the sodium europium tantalum phosphide Na5EuTaP4 (space group Cc) was studied in hybrid DFT (HSE06), where its computed band gap equals 1.40 eV.
the barium iridium fluoride BaIrF6 (space group R-3) was studied in hybrid DFT (HSE06), where its computed band gap equals 2.06 eV.
C18H16Cl2N2O2 (space group P-1) was studied in r2SCAN+rVV10, where its computed band gap equals 4.04 eV.
Experimentally, Al2S3 (P61) has a band gap of 4.1 eV. the aluminum sulfide Al2S3 (space group Cmc21) was studied in hybrid DFT (HSE06), where its computed band gap equals 3.66 eV.
Within DFT (r2SCAN), the Ca-Rh-Ga compound CaRh2Ga2 (space group P4/nmm) is found to have a computed band gap of 0.00 eV.
Ba2CuZnCr2F14 (space group C2/c) was studied in hybrid DFT (HSE06), where its computed band gap equals 4.38 eV.
the potassium plutonium sulfide KPuS2 (space group R-3m) was studied in hybrid DFT (HSE06), where its computed band gap equals 1.67 eV.
Within hybrid DFT (HSE06), Na2Li2B2O5 (space group Cmcm) is found to have a computed band gap of 6.26 eV.